Simulation summary

Within r2SCAN+rVV10, a surface Cu atom (bonded to 8 Cu, and to 2 C of the adsorbate; 0.2 Å above the adsorbate-free surface's top heavy atom) beside intact adsorbed C2H4 on bare Cu(100) (coverage 0.99 per nm²) is found to have a smallest bond length d(Cu–Cu) of 2.56 Å, a Cu-Cu bond length (max) of 2.59 Å and a Cu–C bond length to the adsorbate of 2.18 Å.